First-principles data

DFT (r2SCAN) predicts that HgPd (space group P213) (DFT-r2SCAN optimised crystal structure) has a Fermi velocity averaged over the Fermi surface of 7.15 ×10⁵ m/s.

hybrid DFT (HSE06) gives IrAl3 (space group P63/mmc) (DFT-r2SCAN optimised crystal structure) a Fermi velocity averaged over the Fermi surface of 7.14 ×10⁵ m/s.

LAK gives CaRh2Ge2 (space group I4/mmm) (r2SCAN structure) a Fermi velocity averaged over the Fermi surface of 7.32 ×10⁵ m/s.

DFT (PBEsol) predicts that IrLaGe3 (space group I4mm) (DFT-r2SCAN optimised crystal structure) has a Fermi velocity averaged over the Fermi surface of 5.97 ×10⁵ m/s.

LAK predicts that In4Rh2Zr5 (space group Pbam) (relaxed using the r2SCAN functional, c the shortest axis and b the longest) has a Fermi velocity averaged over the Fermi surface of 4.96 ×10⁵ m/s.

DFT (PBEsol) gives CsCl-type CdSr (DFT-r2SCAN optimised crystal structure) a Fermi velocity averaged over the Fermi surface of 7.03 ×10⁵ m/s.

DFT (PBEsol) predicts that Ga3Zr2 (space group Fdd2) (relaxed using the r2SCAN functional, c the shortest axis and b the longest) has a Fermi velocity averaged over the Fermi surface of 3.93 ×10⁵ m/s.

LAK predicts that Pd3Pb2As (space group Cmc21) (r2SCAN structure, axes c < b < a) has a Fermi velocity averaged over the Fermi surface of 6.24 ×10⁵ m/s.

hybrid DFT (HSE06) predicts that MgBaGe (space group P4/nmm) (DFT-r2SCAN optimised crystal structure) (remark: its Fermi surface is small, so slight doping could change this greatly) has a Fermi velocity averaged over the Fermi surface of 5.05 ×10⁵ m/s.

r2SCAN with spin–orbit coupling gives Pd2Nb (space group Immm) (structure optimized with r2SCAN, axes chosen so that c > b > a) a Fermi velocity averaged over the Fermi surface of 6.16 ×10⁵ m/s.

r2SCAN with spin–orbit coupling gives RhNiP (space group P-62m) (DFT-r2SCAN optimised crystal structure) a Fermi velocity averaged over the Fermi surface of 3.31 ×10⁵ m/s.

r2SCAN with spin–orbit coupling predicts that Heusler GaNi2Sc (DFT-r2SCAN optimised crystal structure) has a Fermi velocity averaged over the Fermi surface of 5.12 ×10⁵ m/s.

LAK predicts that Re2P (space group Pnma) (at the r2SCAN equilibrium geometry, lattice constants ordered b < a < c) has a Fermi velocity averaged over the Fermi surface of 5.20 ×10⁵ m/s.

DFT (r2SCAN) predicts that PbPdY (space group P-62m) (DFT-r2SCAN optimised crystal structure) has a Fermi velocity averaged over the Fermi surface of 5.21 ×10⁵ m/s.

DFT (r2SCAN) predicts that NaCl-type lanthanum bismuthide (DFT-r2SCAN optimised crystal structure) (remark: without dispersion, so weakly bound layers or chains may lie too far apart; its Fermi surface is small, so slight doping could change this greatly) has a Fermi velocity averaged over the Fermi surface of 4.05 ×10⁵ m/s.

LAK predicts that AlY (space group Pm-3m) (DFT-r2SCAN optimised crystal structure) has a Fermi velocity averaged over the Fermi surface of 6.97 ×10⁵ m/s.

hybrid DFT (HSE06) predicts that filled skutterudite Pt4BaGe12 (DFT-r2SCAN optimised crystal structure) has a Fermi velocity averaged over the Fermi surface of 5.11 ×10⁵ m/s.

LAK predicts that Ag2Sr3 (space group R-3) (DFT-r2SCAN optimised crystal structure) has a Fermi velocity averaged over the Fermi surface of 3.90 ×10⁵ m/s.

DFT (PBEsol) predicts that orthorhombic cobalt diantimonide (relaxed using the r2SCAN functional, c the shortest axis and b the longest) has a Fermi velocity averaged over the Fermi surface of 4.72 ×10⁵ m/s.

hybrid DFT (HSE06) predicts that ZrTi2Ni9 (space group R-3m) (r2SCAN structure) has a Fermi velocity averaged over the Fermi surface of 4.70 ×10⁵ m/s.

hybrid DFT (HSE06) gives cubic Laves phase Pt2Na (DFT-r2SCAN optimised crystal structure) a Fermi velocity averaged over the Fermi surface of 9.57 ×10⁵ m/s.

DFT (PBEsol) predicts that In2Au4Rb (space group I4/mcm) (DFT-r2SCAN optimised crystal structure) has a Fermi velocity averaged over the Fermi surface of 8.61 ×10⁵ m/s.

DFT (r2SCAN) predicts that hafnium diphosphide (space group Pnma) (at the r2SCAN equilibrium geometry, lattice constants ordered b < a < c) has a Fermi velocity averaged over the Fermi surface of 5.33 ×10⁵ m/s.

hybrid DFT (HSE06) predicts that ScNi4As2 (space group P42/mnm) (r2SCAN structure) has a Fermi velocity averaged over the Fermi surface of 4.05 ×10⁵ m/s.

r2SCAN with spin–orbit coupling predicts that RuMo2B2 (space group Pnnm) (relaxed using the r2SCAN functional, c the shortest axis and b the longest) has a Fermi velocity averaged over the Fermi surface of 3.09 ×10⁵ m/s.

hybrid DFT (HSE06) gives Sn4RuMg (space group I4/mcm) (DFT-r2SCAN optimised crystal structure) a Fermi velocity averaged over the Fermi surface of 6.90 ×10⁵ m/s.

DFT (PBEsol) predicts that Ga3Pd7 (space group C2/m) (r2SCAN-relaxed structure, b < c < a) has a Fermi velocity averaged over the Fermi surface of 5.30 ×10⁵ m/s.

hybrid DFT (HSE06) predicts that LiHg3 (space group P63/mmc) (r2SCAN structure) has a Fermi velocity averaged over the Fermi surface of 12.7 ×10⁵ m/s.

DFT (PBEsol) predicts that Ga2NiLu (space group Cmcm) (r2SCAN-relaxed structure, a < c < b) has a Fermi velocity averaged over the Fermi surface of 5.61 ×10⁵ m/s.

r2SCAN with spin–orbit coupling gives Au3Lu (space group Pmmn) (r2SCAN-relaxed structure, a < c < b) a Fermi velocity averaged over the Fermi surface of 8.05 ×10⁵ m/s.

hybrid DFT (HSE06) predicts that In6Au4K (space group P-6m2) (DFT-r2SCAN optimised crystal structure) has a Fermi velocity averaged over the Fermi surface of 10.5 ×10⁵ m/s.

LAK predicts that Ni4LuAs2 (space group P42/mnm) (DFT-r2SCAN optimised crystal structure) has a Fermi velocity averaged over the Fermi surface of 3.02 ×10⁵ m/s.